DFT (PBEsol) gives a rutile cell of 8 TiO<sub>2</sub> formula units with 2 Ti replaced with Ga and 1 O atom removed (single-domain (101) thin film coherent with RuO<sub>2</sub>, at 0 K and constant strain, energetically preferred among sampled configurations, P1 structure, axes of the rutile parent cell) (remark: the same calculation in r2SCAN+rVV10 missed its lab check; for one orientation of the dopants; undoped rutile TiO2 comes out much too soft) a lowest principal static permittivity of 52.5, a middle principal static permittivity of 77.2 and a highest principal static permittivity of 113.
DFT-LDA gives rutile TiO2 with 2 Y for Ti and 1 O vacancy in 12 formula units (lowest arrangement found, stress-free, space group P1, the ideal rutile cell's axes a ≤ b, single domain at 0 K and fixed strain) (remark: the same calculation in r2SCAN+rVV10 missed its lab check; the rutile cell can't hold a distortion that may lower it; a very soft mode makes the permittivity uncertain along one axis; functionals disagree on whether it's polar; the soft mode is very sensitive to the pseudopotentials; the cell is polar, so this may be a frozen ferroelectric's response; undoped rutile TiO2 comes out much too soft) a lowest principal static permittivity of 23.4, a middle principal static permittivity of 60.6 and a highest principal static permittivity of 83.7.